DFT results

Co2 Fe1 Ga2 Ge1 (Cmmm, No. 65) by revTPSS (remark: the magnetic order is undecided) -> largest atomic magnetic moment 2.06 μB, saturation magnetisation μ_0M_s 0.41 T, magnitude of the spin polarisation of the Fermi-level density of states 24 %, energy gain of the FM state over the most stable alternative spin configuration 5 meV per magnetic atom